DFT results

PdNi$_{3}$Ti$_{8}$ [P4/mmm] by r2SCAN → L* 81, a* value -4, yellowness (b*) 7, colour coordinate C* (CIELAB) 8
IrLaAsF [P4/nmm] by r2SCAN → L* 73, a* value 0.00, yellowness (b*) 0.00, colour coordinate C* (CIELAB) 0.00